Calculated properties

[PBEsol] Sc₂MnFeCGe₂ [Cm]: energy of formation = -0.63 eV per atom
[PET-MAD-S 1.6 (machine-learned potential)] ordered Hf₀.₇₅Zr₀.₂₅PdCuIn [P-43m]: energy of formation = -0.50 eV per atom
[PET-OMAD-S (machine-learned potential)] β-lithium aluminum hydride: energy of formation = -0.16 eV per atom [experiment: LiAlH4 (P21/c): formation enthalpy -116.3 kJ/mol, or -0.2009 eV/atom (298.15 K)]
[BLYP] Mg₄Bi₃ [I-43d] (remark: doubtful: it includes the strain energy of another functional's geometry): energy of formation = -0.15 eV per atom
[vdW-DF3-opt2] RhSnTe [P2₁/c] (remark: doubtful: it includes the strain energy of another functional's geometry): energy of formation = -0.47 eV per atom
[r2SCAN] ordered Mo₁.₅W₀.₅CrPdN [Fmmm] (remark: doubtful): energy of formation = -0.13 eV per atom
[TM] Sn5GeSi6C4 [Fmm2] (remark: doubtful: it includes the strain energy of another functional's geometry): energy of formation = 0.53 eV per atom
[rev-vdW-DF2] BiSbSTeSe [Cm]: energy of formation = -0.28 eV per atom
[r2SCAN+SOC] ordered Zr₂Al₀.₇₅In₀.₂₅ [Imm2] (remark: doubtful: it includes the strain energy of another functional's geometry): energy of formation = -0.39 eV per atom
[PBEsol] GdY₂Ag₃In₃ [Amm2]: energy of formation = -0.49 eV per atom
[PBEsol] K₄Ag₃AuC₈ [Fmmm]: energy of formation = 0.42 eV per atom
[PBEsol] Hf₃Ag [Pm-3n]: energy of formation = 0.01 eV per atom